formula	space group	case	functional	result
(11-20) ordered In0.8Ga0.2As0.8Sb0.2 surface	No. 160	8.6 Å thin film	LAK	calculated direct gap Eg,dir 1.323 eV
(0001) Ni3Sn-type InTi3 surface	-	4.7 Å thin film	DFT-PBEsol	surface energy 1.81 J m⁻²